Simulation summary

| Compound | Space group | Functional | Electron band mass [m_e] | experimental value |
|---|---|---|---|---|
| C8H6Cd2I4N4 | P2_1/c | r2SCAN+rVV10 | 9.30 | - |
| MoTeSe | P-3m1 | r2SCAN+rVV10 | 0.65 | - |
| In2Fr2As2O | C2/m | r2SCAN+rVV10 | 0.16 | - |
| VTlTeO6 | P312 | r2SCAN | 1.20 | - |
| PdNiF5 | P-1 | r2SCAN+U | 5.40 | - |
| BiNa2KBr6 | R3 | r2SCAN+rVV10 | 2.50 | - |
| Ba4Se3S | R-3m | r2SCAN+rVV10 | 0.43 | - |
| MgPdF6 | R-3 | r2SCAN | 7.90 | - |
| CsBCl4 | P4_2/nmc | r2SCAN+rVV10 | 0.76 | - |
| Ba6As3P | P2_1/c | r2SCAN+rVV10 | 0.29 | - |
| MnKAs | P4/nmm | r2SCAN+rVV10 | 1.40 | - |
| ReBa2KN4 | P2_1 | r2SCAN | 1.30 | - |
| Sr4SeS3 | P4/mmm | r2SCAN+rVV10 | 0.41 | - |
| RhSrTeO6 | P312 | r2SCAN | 8.10 | - |
| BaSr2B2O6 | C2/m | r2SCAN | 0.68 | - |
| CaCO3·6H2O | C2/c | r2SCAN+rVV10 | 0.59 | - |
| B2 TlCl | - | r2SCAN+rVV10 | 0.25 | electron mass 0.56 m_e (polaron mass, low temperature, cyclotron resonance) |
| ThAuRbTe3 | Cmcm | r2SCAN+rVV10 | 1.10 | - |
| Rb2In2SnO6 | C2/m | r2SCAN | 0.34 | - |
| InHoPbBr6 | P-31c | r2SCAN+rVV10 | 1.20 | - |
| SnCrTlCl6 | P312 | r2SCAN+U+rVV10 | 4.30 | - |
| TmCd2SbO6 | R3 | r2SCAN | 0.29 | - |
| tusionite (MnSnB2O6) | - | r2SCAN+U | 0.62 | - |
| tri-alpha-PbO2-type Ta2ZnO6 | - | r2SCAN | 2.20 | - |
| orthorhombic VInO4 | - | r2SCAN | 2.70 | - |
| Hg2BaF8 | C2 | r2SCAN | 34.00 | - |
| RbCl5 | Cm | r2SCAN+rVV10 | 1.60 | - |
| KPdAsS4 | I4/mcm | r2SCAN+rVV10 | 0.64 | - |
| CuRb2HCl6 | I4/mmm | r2SCAN+rVV10 | 1.40 | - |
| NbLiRbCl6 | P-31c | r2SCAN+rVV10 | 17.00 | - |
| Cu4Te5O12Cl4 | P4/n | r2SCAN | 42.00 | - |
| 2H-SnS2 | - | r2SCAN+rVV10 | 0.46 | - |